PET-OMat-S (machine-learned potential) gives ordered Mg0.2Cd0.4Zn0.4O (Cm) a bulk modulus of 108 GPa.